Calculated properties

When HgSbAsO$_6$ (space group P312) is calculated with PBE (remark: doubtful), the average electronic part of the relative permittivity is 5.299 and the long-wavelength index of refraction (isotropic average) is 2.302.
When Al$_3$In$_3$SbP$_2$As$_3$ (space group P31m) is calculated with PBE (remark: doubtful: it includes the strain energy of another functional's geometry), the mixing enthalpy with respect to P3m1 InAlPAs and P3m1 InAlSbAs is -7.804 meV atom⁻¹.
We ran PET-OMat-S (machine-learned potential) on Li2ZnCdP2 (space group P-4m2) and found that its bulk modulus K is 56 GPa.
When cotunnite-type barium iodide(001) surface (15.9 Å slab) is calculated with PBEsol, the ionisation energy is 6.58 eV.
We ran WC on a Cd substitutional on Al in AlGaInN$_3$ (space group P3m1) (site fraction 1/4) (remark: doubtful) and found that its total spin moment per cell is 0.283 Bohr magnetons and its maximum atom-resolved spin moment is 0.021 Bohr magnetons.
When Ti substituting for Nb (site 1 of 2) in LaYNb2O8 (space group C2) (1 in 4) is calculated with PBEsol, the a-axis lattice constant is 7.088 angstrom, the b-axis length is 11.16 angstrom, the lattice parameter c is 5.065 angstrom, the average distance from the impurity site to the 4 nearest atoms is 1.866 angstrom and the ΔV$_{atom}$/V$_{atom}$ is -0.719 %.
We ran PBEsol on a slab cut parallel to the (100) plane of ruthenium diboride (≈7 Å thick, Ru → Co substitution at the outermost Ru sites) and found that its work function Φ is 5.08 eV.
When an In substitutional on Cd (site 3 of 6) in Cd$_6$S$_3$SeTe$_2$ (space group P3m1) (site fraction 1/18) is calculated with PBEsol, the a-axis lattice constant is 4.331 angstrom, the lattice parameter c is 21.10 angstrom, the average distance from the impurity site to the 4 nearest atoms is 2.657 angstrom and the ΔV$_{atom}$/V$_{atom}$ is 0.837 %.
We ran PBE on MnNaP(100) surface (space group P4/nmm) (7.5 Å slab) and found that its avg. NN distance r$_{NN}$ is 2.504 angstrom, its extent of the slab's atomic coordinates along the surface normal is 6.148 angstrom and its shortest interatomic contact is 2.249 angstrom.
We ran PBEsol on PdCo$_6$(100) surface (space group C2/m) (3.9 Å slab) and found that its avg. NN distance r$_{NN}$ is 2.326 angstrom, its extent of the slab's atomic coordinates along the surface normal is 3.064 angstrom and its shortest interatomic contact is 2.278 angstrom.
When NbHf$_2$TiC$_4$ (space group C2/m) is calculated with PBE, the near-Fermi-level density of states (DOS, window half-width ≈ 0.2 eV) is 0.230 states/eV per atom.
We ran revPBE on IrPtSi$_2$(100) surface (space group Pmn2$_1$) (5.3 Å slab) and found that its work function Φ is 4.60 eV.